Computed values

Within HSE06, Ag₃Y₄F₁₈ (I4̄3m, no. 217) is found to have a theoretical least direct gap of 2.42 eV.
Within r²SCAN, Zr3O3N2 (C2) is found to have a volume of 14.4 Å³ per atom.
In₄NiK (Cmcm, no. 63) was studied in r²SCAN, where its density equals 6.40 g/cm³, its energy above competing phases equals 98 meV/atom, its cohesive energy equals 2.67 eV/atom and its states at Fermi level equals 0.42 per eV per atom.
GeSi₂ (C222₁, no. 20) was studied in r²SCAN+rVV10, where its volume equals 22.5 Å³ per atom.
The (11-20) surface of Ho2ScHfRe4Os4 (P3m1) was studied in r²SCAN, where its surface energy equals 2.60 J/m².
Within r²SCAN, Ta₆Hf₂N₉ (Amm2, no. 38) is found to have a formation energy of -1.35 eV per atom.
an IrAsSe(120) slab (Pmn2₁, no. 31) was studied in r²SCAN+rVV10, where its surface energy equals 1.67 J/m².
NbTaO₅ (Pnma, no. 62) was studied in r²SCAN, where its shear modulus equals 60 GPa and its Young's modulus equals 163 GPa.
Within r²SCAN+rVV10, CrGa₂Se₄ (P3̄m1, no. 164) is found to have a density of 5.12 g/cm³, an energy above competing phases of 66 meV/atom, a cohesive energy of 3.63 eV/atom and a states at Fermi level of 0.39 per eV per atom.
Within HSE06, InScCu₂Ba₃O₅Te₂ (Cmmm, no. 65) is found to have a theoretical band gap of 1.95 eV.
YN₃H₆ (R3̄, no. 148) was studied in r²SCAN, where its theoretical band gap equals 3.55 eV.
Within r²SCAN, a sulvanite-type VCu₃Te₄(100) slab (remark: may be polar) is found to have a surface energy of 0.51 J/m².
Sr₁₂Tl₁₁LiBr₂₄Cl₁₂ (Cm, no. 8) was studied in r²SCAN+rVV10, where its volume equals 32.9 Å³ per atom.
a Ga₃BSe₆(101̄3) slab (P31m, no. 157) was studied in r²SCAN+rVV10, where its surface energy equals 0.31 J/m².
In₅Li₂As₃Te₄ (I4̄m2, no. 119) was studied in r²SCAN+rVV10, where its bulk modulus equals 39 GPa.
an AuAgPd(110) slab (Imm2, no. 44) was studied in r²SCAN, where its work function equals 4.95 eV.